First-principles data

## zinc-blende GaP
DFT (PBEsol) results
computed energy band gap: 1.45 eV
lab value: band gap = 2.25 eV (zincblende, 300 K)

## antifluorite Mg2Sn (space group Fm-3m), (110) surface, 11.9 Å film
DFT-LDA results
computed energy band gap: 0.00 eV
lab value: bulk Mg2Sn (antifluorite, Fm-3m): band gap = 0.21 eV (298 K)